Calculated properties

| Formula | Symmetry | Case | Theory | Remark | Result |
|---|---|---|---|---|---|
| F on O's site in amorphous Ga-Zn oxide (Ga:Zn = 1:1) | - | mean over sites | HSE06 (relaxed in HSE06) | a learned potential made the glass; not checked against measurements; a lower hop is often missed; one hop doesn't show how mobile it is | lowest single-hop barrier (charge +1, F moves to another place) 1.57 eV |
| Ru(0001), with a quarter layer of O in hcp hollows (2×2) | - | F atom (bonded to C, and to Ru of the surface) of intact adsorbed CH2F2, coverage 0.99 per nm² | PBEsol ΔSCF on r2SCAN+rVV10 geometries | not checked against measurements | core-level F 1s binding-energy shift (relative to F bonded to C in gaseous CH2F2, after adding the adsorbate-free surface's work function) -1.72 eV |
| PtSi growth on Si-terminated PtSi(011) (unit cell with b < a < c) by thermal ALD with PtF₆, SiHCl₃ and H₂ dosed in that order | - | doses: 10 Pa for 2 s then 100 Pa for 10 s then 100 Pa for 10 s, with 5 s purges | a mean-field microkinetic model on optB88-vdW//rev-vdW-DF2 (worse than guessing on published processes) | this model missed its lab check; saturation is unsure, as dense layers rebuild the surface; no growth of PtSi; that may be false, as this functional puts deposition too far uphill; a gap in growth may be false, as a full layer can jam in the model | net Pt growth per cycle (300 °C) 0.00 atoms/nm² |
| reaction Cu(Me-amd)* → Cu* + Me-amd* on Al-terminated θ-CuAl2(001) precovered with 2.7 CH3CH(CH2)CH3 per nm² | - | 1.46 nm² cell, Me-amd: N,N'-dimethylacetamidinate | rev-vdW-DF2 | this method missed its lab check on clean surfaces' barriers; the surface itself rearranges; the saddle has no imaginary mode on a rigid slab; the search may have missed a lower arrangement of the layer | activation barrier from the adsorbed reactant 0.07 eV |
| β-Si₃N₄ | - | silver-for-silicon substitution, charge 0, spin 3/2, about Cs symmetry | DD-PBE0 on HSE06 geometries | - | net spin on all the Ag atoms 0.72 electrons; net spin on all the N atoms 2.21 electrons; net spin on all the Si atoms 0.07 electrons |
| clean TiN(100) | - | surface Ti atom (bonded to 5 N, and to Al of the adsorbate; 0.2 Å below the adsorbate-free surface's top heavy atom) beside the adsorbed product of the step AlMe2(OiPr) → AlMe(OiPr)* + Me*, coverage 0.86 per nm² | RPBE ΔSCF on r2SCAN+rVV10 geometries | its lab check passed, but had no case like this; the program warned about the relaxation's electronic state; its calibration, in a metal, may not carry over; the product may have lower forms | core-level Ti 2p3/2 binding energy (from the Fermi level, calibrated to one measured line) 454.41 eV |
| reaction Sc(acac)3* → Sc(acac)2* + acac* on Al/Sc-terminated Al3Sc(111) precovered with 3.4 C2H5 per nm² | - | 2.03 nm² cell, acac: acetylacetonate | optB88-vdW//rev-vdW-DF2 | the same calculation in rev-vdW-DF2 missed its lab check on clean surfaces' barriers; DFT didn't follow the whole path | energy of the transition state relative to the gas-phase reactant -1.07 eV; energy of the transition state less that on the clean surface, both relative to the gas 1.50 eV |
| the reaction Ni(CH2CHCH2)2(g) + 2 Si2H6(g) → NiSi2(s) + 2 SiH3CH2CHCH2(g) + 3 H2(g) | - | - | ωB97M(2) with measured sublimation enthalpies and rev-vdW-DF2's formation energy of the solid | the same calculation in ωB97M-V missed its lab check | reaction enthalpy at 298 K -1.99 eV |
| GeSe (amorphous) | - | reaction Ge-Ge + HCl → Ge-Cl + H-Ge of one molecule with one Ge-Ge bond, at one 2.47 Å bond picked as typical, with the attacked Ge bonded to 2 Se and 2 Ge, and the leaving Ge to 2 Se and 2 Ge at angles of 91°, 102° and 151° to the bond | r2SCAN+rVV10 | not checked against measurements; a learned potential made the glass | energy of the molecule beside the bond before it reacts (relative to the free gas and the empty glass) -0.36 eV |
| amorphous multicomponent oxide with In, Ga and Zn cations in a mole ratio of 1:4:1 | - | O atom (bonded to 2 Ga and 1 Zn at 1.82 to 2.00 Å) (the higher in coupling of 2 such), defect-free, quenched sample 4 | r²SCAN | such values missed their lab check; a learned potential made the glass; the sign means little, as η is near 1 | quadrupole coupling C_Q of ¹⁷O 5.07 MHz; field-gradient asymmetry η 0.98 |
| Al vacancy near the interface of a SiO₂ layer on the polar faces of Al₀.₂₅Ga₀.₇₅N | - | 3.9 Å into the Al0.25Ga0.75N from interface 2, the N face, (000-1), of Al0.25Ga0.75N against SiO2, at a site bonded to 4 N, Fermi level at the VBM of Al0.25Ga0.75N, against fcc Al | r²SCAN | one site in one model; not checked against measurements | formation energy (charge 0) 9.25 eV; formation energy (charge -1) 10.51 eV |
| Zn₂SnO₄ (P₄₁₂₂) with 12.5% W substitution for Sn (1.5×10²¹ cm⁻³) | - | periodic array of neutral dopants, at the undoped r2SCAN lattice, no spin-orbit coupling | r²SCAN | not checked against measurements; dopant states pin the Fermi level, so the carrier count is an estimate | mean energy of the third-lowest majority-spin W d level in the conduction band (above the valence band edge) 3.53 eV; bottom of the third-lowest majority-spin W d level in the conduction band (above the valence band edge) 3.49 eV; top of the third-lowest majority-spin W d level in the conduction band (above the valence band edge) 3.68 eV; filling of the third-lowest majority-spin W d level in the conduction band 0.0 %; share on W of the third-lowest majority-spin W d level in the conduction band 72 % |
| Si | Fd-3m | interstitial H at the 90° Shockley partial, Burgers vector 1/6⟨112⟩, line along ⟨110⟩, glide plane (111), core structure: glide set, with the single-period reconstruction, one defect per 15.4 Å of line | HSE06 on r2SCAN geometries | not checked against measurements | most stable charge state (at the core, Fermi level at mid-gap) 0.00 e; most stable charge state (in the bulk, Fermi level at mid-gap) 1 e; transition level above the bulk valence band (+1/0, at the core) 0.39 eV; transition level above the bulk valence band (0/-1, at the core) 0.78 eV; transition level above the bulk valence band (+1/-1, in the bulk) 0.81 eV |
| third transition state in the aqueous cleavage of the Si-O bond of SiF3-OAl(OH)3⁻ (a cluster model of a silicate of Al) by water | - | 3 further explicit waters, in pure water, associative path; at this point: H transfer | B3LYP-D4/C-PCM | - | Si-O distance (bond to the leaving group) 1.680 Å; magnitude of the imaginary frequency 600 cm-1 |
| Al₃Ni₂ | No. 164 | Si in solid solution, rich limits set by the pure elements or spontaneous vacancies, ignoring other compounds | PBEsol on r2SCAN geometries | the same calculation in r2SCAN missed its lab check | equilibrium activation energy of diffusion by Al vacancies, from its most stable site (Ni-rich) 3.00 eV; equilibrium activation energy of diffusion by Al vacancies, from its most stable site (Al-rich) 4.04 eV |
| Ni(iPr-dad)2 adsorbed on Ni/Si-terminated NiSi(111) precovered with 3.9 CH3 per nm² | - | 1.54 nm² cell, iPr-dad: 1,4-diisopropyl-1,4-diazabutadiene | optB88-vdW//rev-vdW-DF2 | the same calculation in rev-vdW-DF2 missed its lab check on clean surfaces | adsorption energy (negative if bound) -1.23 eV |
| fluorinated monoclinic HfO₂(-111) surface with 18.3 F atoms per nm² | - | one impact of a neutral 50 eV Kr atom, incident along the normal, aimed at a point 0.1 Å from the highest Hf atom, on a line that passes 0.54 Å from F 1.8 Å above the top and 0.10 Å from Hf at the top, slab at 0 K, at the moment of the greatest force on the projectile | r2SCAN molecular dynamics | one trajectory, not a mean | force on the projectile 41.4 eV/Å; distance from the projectile to the nearest Hf atom 1.83 Å; depth of the projectile (below the host's highest atom, negative above it) -1.55 Å; kinetic energy of the projectile 5.79 eV |
| rutile GeO₂ | No. 136 | arsenic-for-germanium substitution paired with an arsenic-for-germanium substitution, charge +1, spin 1/2, about C2v symmetry, nucleus: O with 2 Ge at 1.87 to 1.88 Å and 1 As at 1.94 Å, 1.94 Å from the atom with the most spin, mean of 2 alike | HSE06 | this charge is never the stable one | net p spin on the atom (in its PAW sphere) 0.056 electrons |
| Ta | Im-3m | Zn on Ta's site next to a vacancy of Ta, in the lowest form on its migration path | RPBE | a rival form or path lies close; the same calculation in PBEsol missed its lab check | lowest principal value of the elastic dipole (positive if it expands the crystal) -13.9 eV; middle principal value of the elastic dipole (positive if it expands the crystal) -13.9 eV; highest principal value of the elastic dipole (positive if it expands the crystal) -13.0 eV |
| H(ads) on Rh(211) predosed with C to 7.5 atoms per nm² | - | 1.07 nm² cell | rev-vdW-DF2 | this method missed its lab check on clean surfaces; the surface itself rearranges; the search may have missed a lower arrangement of the layer; may include a further rebuilding of the surface | formation energy (against H2(g)) -0.60 eV; change in adsorption energy from the clean surface (positive if weaker) -0.03 eV |
| α-cristobalite SiO₂(101) with 4.9 × 10¹⁴ F atoms per cm² | - | etch step (*O)SiF3 + F(g) → *O• + SiF4(g) (F• breaking the last Si-O back bond, from the Si side; once the site has reacted with 2 HF), 1.63 nm² cell | HSE06-D3(BJ)//r2SCAN+rVV10 | this method missed its lab check on barriers; a barrierless path may exist; semilocal DFT tends to lower or remove radicals' barriers | activation barrier (from the adsorbed state) 0.40 eV; transition-state energy (relative to the separated reactants) 0.36 eV; reverse barrier (from the adsorbed products) 1.24 eV; overall barrier (largest rise from any state to a later one, desorption included) 0.40 eV |
| alpha-Al₂O₃ | No. 167 | cadmium-for-aluminum substitution, charge +1, spin 1, about C3 symmetry, nucleus: Cd with 6 O at 2.04 to 2.15 Å, part of the defect, 2.15 Å from the atom with the most spin | r2SCAN on HSE06 geometries | the isotropic part lacks core polarization | isotropic ¹¹¹Cd hyperfine coupling a 326 MHz; axial ¹¹¹Cd hyperfine coupling b (A∥ = a + 2b) 3.99 MHz |
| shorted FeCAP made of (001)-oriented Pca21 Hf₀.₅Zr₀.₅O₂ and (100)-oriented, oxygen-terminated IrO₂ electrodes | - | 8 cation planes thick, ordered alloy, rutile IrO2 strained to fit the film, abrupt single-domain model, polarization counted from cubic fluorite, with 1/2 N added for each outermost cation at its top interface, polarized away from the top interface | LDA on r2SCAN+rVV10 geometries | not checked against measurements; an electrode reconstructed | out-of-plane electric field in the film (negative if it opposes the polarization) -7.2 MV/cm |
| wurtzite ZnO with Cd on 8.33% of the cation sites | - | (0001) film at +3% biaxial strain, one quasi-random Zn44Cd4O48 cell, uniform polarization reversal through the layered hexagonal structure | r2SCAN+rVV10 | - | mean travel of the anions relative to the cations 1.019 Å; effective charge of an anion over its travel -2.09 e |